{"formula": "Mn2STe", "sg": "R-3m", "xc": "WC", "remark": "doubtful", "electronic density of states near the Fermi level (within about 0.2 eV) [states/eV per atom]": 0.246}